Simulation summary

cubic Ni4N (P-43m, #215), (001) in-plane biaxial strain of +2%, no out-of-plane cell relaxation | LDA | density of states within about 0.2 eV of the Fermi energy 0.892 states/eV per atom | ΔE vs. the undeformed cell 11.56 meV atom⁻¹ | avg. in-plane stress (+ = tension) 8.592 GPa
tetragonal InAuO (P4/mmm, #123) | LDA (remark: doubtful: the cell is unstable against strain in DFT) | second-order elastic constant C11 111.8 GPa | second-order elastic constant C12 136.6 GPa | second-order elastic constant C13 95.22 GPa | second-order elastic constant C33 118.0 GPa | second-order elastic constant C44 -6.91 GPa
tetragonal TiCo2Ni (P4/mmm, #123), +1.6% biaxial strain parallel to (100) | MACE-MPA-0 (machine-learned potential) | ΔE vs. the undeformed cell 5.760 meV atom⁻¹ | avg. in-plane stress (+ = tension) 4.670 GPa
tetragonal La2Co3MnSi4 (P-4m2, #115) | GGA-PBE | atomic volume 16.3 Å³ per atom
SnS2, sheet | HSE06@PBE | calculated minimum direct energy gap 2.625 eV
rock-salt TiB (Fm-3m) | MACE-MPA-0 (machine-learned potential) (remark: without LO-TO splitting) | highest Γ-point phonon frequency 479 cm-1
orthorhombic Ge3SSe2 (Immm, #71) | rev-vdW-DF2 | calculated band-gap energy 0.00 eV
monoclinic Mn5C2 (C2/c, #15), -3% biaxial strain parallel to (001) | GGA-PBEsol | longest C–neighbour distance in the first coordination sphere 2.122 Å | lattice strain Δd/d0 of the (001) planes 3.122 %
rhombohedral NaLaO2 (R-3m, #166) | GGA-PBE | atomic volume 16.7 Å³ per atom
tetragonal SrFe2ZrO6 (P4/mmm, #123), under 4 GPa pressure | GGA-PBEsol | lattice constant a 3.680 Å | cell length c 7.410 Å | density 6.397 g/cm3 | mean distance to the closest neighbouring atom 1.987 Å | shortest center-to-vertex distance in the Zr coordination polyhedron 2.412 Å | longest Zr–neighbour distance in the first coordination sphere 2.602 Å
Rb2TeCl3Br3 (R3m) | GGA-PBEsol | atomic volume 32.1 Å³ per atom
rhombohedral Cd2HfGeO6 (R3, #146) | PET-OMat-S (machine-learned potential) (remark: without LO-TO splitting) | highest Γ-point phonon frequency 739 cm-1